Simulation summary

Q: What does r2SCAN on HSE06 geometries give for Mg on Al's site next to Zn on Al's site in wurtzite AlN in P63mc (charge +1, spin 3/2, about C1 symmetry, nucleus: N with 2 Al at 1.87 Å, 1 Zn at 2.00 Å and 1 Mg at 2.04 Å, 3.31 Å from the atom with the most spin) (remark: the ground state is unsure)?
A: The ¹⁴N quadrupole coupling constant e²qQ/h is 4.18 MHz and the N↑ − N↓ in the atom's Voronoi cell is 0.513 electrons.